compound, symmetry, case, experiment, theory, remark, result
GaP, -, "V migration by the interstitial mechanism, zinc-blende, charge +2, unpaired electrons: 3", -, DFT-HSE06, -, ΔEm for three-dimensional migration 1.65 eV
Fe5CoGe6, P2/m, "(100) surface, ending in half a plane of FeCo over FeGe3", -, DFT-r2SCAN, -, scalar surface stress ½ Tr f (positive if tensile) 1.0 N/m
tetragonal terbium phosphate, -, "O_i center, in the growth limit that most favours this defect", -, r2SCAN with HSE06 band edges, -, "E_f(q = +1, EF = E_VBM) 2.41 eV; E_f(q = 0, EF = E_VBM) 3.48 eV; E_f(q = -1, EF = E_VBM) 7.24 eV; E_f(q = -2, EF = E_VBM) 11.12 eV"
SbP5O14, Pnma, Sn on Sb's site, -, r2SCAN with HSE06 band edges, -, "ZPL energy for electron capture by the 0 charge state 3.55 eV; dFC (electron capture, initial charge state 0) 1.43 eV; average phonon energy for electron capture in charge state 0 76 meV; classical barrier height Eb for radiationless electron capture at defect charge 0 0.79 eV; emission peak energy for radiative electron capture in charge state 0 2.12 eV; PL band width W(300 K) for electron capture by the 0 state 0.82 eV"
C20H10BF2N3S4, P-1, "V_H center, Wyckoff site 2i, x = 0.34, y = 0.01, z = 0.49", -, r2SCAN+rVV10 with HSE06 band edges, -, free-to-bound emission linewidth at 300 K (hole capture in charge state -1) 0.60 eV
ferroelectric LiNbO3, R3c, In on Li's site, -, DFT-HSE06, further charges may be stable, ZPL position for hole capture by a center of charge +1 4.33 eV; relaxation energy for hole capture in charge state +1 0.47 eV; average phonon energy ⟨ħω⟩ for hole trapping at a defect of charge +1 67 meV; lower bound to the Huang-Rhys S factor for hole capture at a centre in charge state +1 7.0; classical energy barrier for hole capture by multiphonon emission at charge +1 7.94 eV; luminescence peak if a centre of charge +1 captures a hole radiatively 3.86 eV
9R-barium ruthenate(10-14) surface, R-3m, half a plane of O termination above Ru, -, DFT-r2SCAN, -, local magnetic moment of the topmost Ru atoms 0.48 Bohr magnetons
Zr0.367Hf0.633S3, P2_1/m, random substitutional alloy, -, r2SCAN+rVV10, -, average volume per atom 20.6 A^3/atom
magnesium cyanamide, P6_3/mmc, V_Mg center, -, r2SCAN with HSE06 band edges, further charges may be stable, "ZPL energy for electron capture by the -1 charge state 3.27 eV; dFC (electron capture, initial charge state -1) 0.74 eV; average phonon energy for electron capture in charge state -1 75 meV; lower bound on the Huang–Rhys factor S for electron capture in charge state -1 9.9; classical barrier height Eb for radiationless electron capture at defect charge -1 2.16 eV; emission peak energy for radiative electron capture in charge state -1 2.53 eV"
LaSeF, P63/mmc, Ni on La's site, -, r2SCAN with HSE06 band edges, -, free-to-bound emission linewidth at 300 K (hole capture in charge state -2) 0.45 eV
LiInMo3O8, P3m1, "Tm on In's site, in the growth that favours it most", -, r2SCAN with HSE06 band edges, "Its formation energy is below zero at every Fermi level, so either the crystal takes up this defect in bulk, or a competing phase that would limit it isn't listed", "E_f(q = 0, EF = E_VBM) -0.39 eV"
MgHf2O5, Cmcm, Nb on Hf's site, -, r2SCAN with HSE06 band edges, -, N_unpaired (q = +1) 0.00; N_unpaired (q = 0) 1; N_unpaired (q = -1) 2
SrRuO3, Pnma, dilute Bi solute, -, DFT-r2SCAN, it replaces Sr; with a chemical potential of -5.52 eV for the replaced atom, impurity solution energy relative to its pure element -0.48 eV
VPS4, C2/m, "(001) surface, ending in 2 S over S, from the bulk band edges", -, DFT-HSE06, -, ionization potential (IP) 6.55 eV
hafnium silicate, I4_1/amd, V_O center, -, DFT-HSE06, -, ε(2+/0) − Ev 3.34 eV; Ec − ε(2+/0) 3.90 eV; ε(0/2−) − Ev 6.35 eV; Ec − ε(0/2−) 0.89 eV
cadmium telluride, P6_422, F_Te center, "CdTe (F-43m): defect level below the conduction band 13.71 meV (for F, donor, Te site, tentative assignment, photoluminescence)", DFT-HSE06, -, ε(+/0) − Ev 0.92 eV; Ec − ε(+/0) 0.00 eV